Simulation summary

According to r2SCAN ΔSCF, a Zn atom (neighbours O at 2.03, 2.10, 2.11 and 2.13 Å; H at 1.61 Å; nearest metal Zn at 3.09 Å; 1.61 Å from the defect) at an O vacancy holding one H (charge -1; as H on metal; the missing O was bonded to 2 Ga and 1 Zn; nearest metals Ga at 1.4 Å, Ga at 2.1 Å, Zn at 2.6 Å, Ga at 2.9 Å and Ga at 3.1 Å) in amorphous InGaZnO_x (In/Ga/Zn molar ratio 1/2/1) (remark: not checked against measurements; a learned potential made the glass; it may ionize in a larger cell; metals trap two of the electrons, and in HSE06 such forms are almost never as stable as charge +1; without the cell's charged background, about 0.2 eV higher per unit of positive charge) has a core-level Zn 2p binding-energy shift (relative to its element's mean in the defect-free film) of -0.44 eV.

According to LAK ΔSCF on r2SCAN geometries, the nearest metal to an H on metal at an O vacancy holding one H (charge +1) in amorphous InGaZnO_x (In/Ga/Zn molar ratio 1/3/2) (remark: not checked against measurements; a learned potential made the glass; without the cell's charged background, about 0.2 eV higher per unit of positive charge) has a core-level Zn 2p binding-energy shift (relative to its element's mean in the defect-free film, mean over 4 sites where that is Zn) of 0.33 eV, a core-level Zn 2p binding-energy shift (relative to its element's mean in the defect-free film, lowest of 4 sites where that is Zn) of 0.16 eV and a core-level Zn 2p binding-energy shift (relative to its element's mean in the defect-free film, highest of 4 sites where that is Zn) of 0.54 eV.

At the HSE06 ΔSCF on r2SCAN geometries level, a Zn atom (neighbours O at 1.94, 2.00 and 2.01 Å; H at 1.66 Å; nearest metal Zn at 2.95 Å; 1.66 Å from the defect) at interstitial H (charge -1; as H on metal; nearest metals Zn at 1.7 Å, Zn at 1.8 Å, Zn at 2.9 Å, Zn at 2.9 Å and In at 3.1 Å) in amorphous InGaZnO_x (In/Ga/Zn molar ratio 5/1/6) (remark: not checked against measurements; a learned potential made the glass; usually not the lowest form at this charge; without the cell's charged background, about 0.2 eV higher per unit of positive charge) shows a core-level Zn 2p binding-energy shift (relative to its element's mean in the defect-free film) of -0.07 eV.

At the HSE06 ΔSCF on r2SCAN geometries level, a Zn atom (with a share of the trapped electrons; neighbours O at 1.94, 2.05 and 2.08 Å; nearest metal Zn at 2.41 Å; 1.74 Å from the defect) at an O vacancy with one H 3.7 Å away (charge -1; as H on metal; the missing O was bonded to 1 In and 2 Zn; the metals nearest to the vacant site are Zn at 1.7 Å, In at 1.8 Å, Zn at 1.8 Å, Zn at 3.0 Å and In at 3.4 Å) in amorphous In-Zn oxide (In:Zn = 2:1) (remark: not checked against measurements; a learned potential made the glass; it may ionize in a larger cell; metals trap two of the electrons, and in HSE06 such forms are almost never as stable as charge +1; without the cell's charged background, about 0.2 eV higher per unit of positive charge) shows a core-level Zn 2p binding-energy shift (relative to its element's mean in the defect-free film) of -0.32 eV.

At the HSE06 ΔSCF on r2SCAN geometries level, a Zn atom (neighbours O at 1.92, 1.93, 1.94 and 2.05 Å; nearest metal Ga at 2.97 Å) in non-crystalline Ga-Zn oxide of metal composition Ga:Zn = 2:1 (quenched sample no. 8, free of defects) (remark: not checked against measurements; a learned potential made the glass) shows a core-level Zn 2p binding-energy shift (relative to its element's mean in the defect-free film) of -0.14 eV.

At the r2SCAN ΔSCF level, a Zn atom (neighbours O at 1.90, 1.93, 1.95 and 1.98 Å; nearest metal Zn at 2.87 Å) in amorphous InGaZnO_x (In/Ga/Zn molar ratio 2/1/3) (quenched sample no. 7, free of defects) (remark: not checked against measurements; a learned potential made the glass) shows a core-level Zn 2p binding-energy shift (relative to its element's mean in the defect-free film) of -0.01 eV.

At the LAK ΔSCF on r2SCAN geometries level, a Zn atom (neighbours O at 1.89, 1.90 and 1.91 Å; nearest metal Ga at 2.88 Å; 2.32 Å from the defect) at an O vacancy (charge +2; the missing O was bonded to 1 Ga and 3 Zn; nearest metals Zn at 2.3 Å, Zn at 2.4 Å, Zn at 2.5 Å, Ga at 3.1 Å and Zn at 3.4 Å) in non-crystalline Ga-Zn oxide of metal composition Ga:Zn = 1:5 (remark: not checked against measurements; a learned potential made the glass; includes a lasting rearrangement of the glass; without the cell's charged background, about 0.2 eV higher per unit of positive charge) shows a core-level Zn 2p binding-energy shift (relative to its element's mean in the defect-free film) of 1.01 eV.

At the HSE06 ΔSCF on r2SCAN geometries level, a Zn atom (with a share of the trapped electrons; neighbours O at 1.97, 2.09 and 2.21 Å; nearest metal Ga at 2.55 Å; 1.3 Å from the defect) at an O vacancy with one H 2.5 Å away (charge -1; as H on metal; the missing O was bonded to 1 Ga and 2 Zn; the metals nearest to the vacant site are Zn at 1.3 Å, Ga at 1.7 Å, Ga at 2.8 Å, Zn at 2.9 Å and Zn at 3.4 Å) in amorphous InGaZnO_x (In/Ga/Zn molar ratio 1/3/6) (remark: not checked against measurements; a learned potential made the glass; metals trap two of the electrons, and in HSE06 such forms are almost never as stable as charge +1; without the cell's charged background, about 0.2 eV higher per unit of positive charge) shows a core-level Zn 2p binding-energy shift (relative to its element's mean in the defect-free film) of -0.01 eV.

According to LAK ΔSCF on r2SCAN geometries, a Zn atom (neighbours O at 2.02, 2.03, 2.04, 2.07 and 2.16 Å; nearest metal Ga at 2.92 Å) in non-crystalline Ga-Zn oxide of metal composition Ga:Zn = 5:1 (quenched sample no. 7, free of defects) (remark: not checked against measurements; a learned potential made the glass) has a core-level Zn 2p binding-energy shift (relative to its element's mean in the defect-free film) of 0.01 eV.

At the HSE06 ΔSCF on r2SCAN geometries level, a Zn atom (neighbours O at 1.88, 1.93 and 1.99 Å; H at 1.65 Å; nearest metal Ga at 2.88 Å; 1.65 Å from the defect) at an O vacancy holding one H (charge +1; as H on metal; the missing O was bonded to 1 Ga and 2 Zn; nearest metals Zn at 2.0 Å, Ga at 2.1 Å, Zn at 2.3 Å, Ga at 2.9 Å and Ga at 3.2 Å) in amorphous Ga-Zn oxide (Ga:Zn = 1:1) (remark: not checked against measurements; a learned potential made the glass; without the cell's charged background, about 0.2 eV higher per unit of positive charge) shows a core-level Zn 2p binding-energy shift (relative to its element's mean in the defect-free film) of 0.19 eV.

At the HSE06 ΔSCF on r2SCAN geometries level, a Zn atom (with a share of the trapped electrons; neighbours O at 1.98, 2.00 and 2.18 Å; nearest metal Zn at 2.46 Å; 1.67 Å from the defect) at an O vacancy (charge 0; the missing O was bonded to 4 Zn; nearest metals Zn at 1.7 Å, Zn at 1.7 Å, Zn at 1.8 Å, Zn at 2.4 Å and Zn at 3.2 Å) in non-crystalline In-Zn oxide of metal composition In:Zn = 1:5 (remark: not checked against measurements; a learned potential made the glass) shows a core-level Zn 2p binding-energy shift (relative to its element's mean in the defect-free film) of 0.27 eV.

According to HSE06 ΔSCF on r2SCAN geometries, a Zn atom (neighbours O at 1.90, 1.92, 2.01 and 2.08 Å; nearest metal Ga at 3.01 Å; 2.35 Å from the defect) at an O vacancy (charge +2; the missing O was bonded to 2 In, 1 Ga and 1 Zn; nearest metals In at 2.3 Å, Zn at 2.3 Å, In at 2.9 Å, Ga at 2.9 Å and Ga at 3.4 Å) in amorphous InGaZnO_x (In/Ga/Zn molar ratio 2/3/1) (remark: not checked against measurements; a learned potential made the glass; without the cell's charged background, about 0.2 eV higher per unit of positive charge) has a core-level Zn 2p binding-energy shift (relative to its element's mean in the defect-free film) of 0.01 eV.